Task: estimate the r²SCAN+D3(BJ) result for scandium substituting for nickel in CdI2-type NiO₂ (1-in-9 replacement).
Answer: computed ε(lowest unoccupied) − ε(highest occupied) 0.000 eV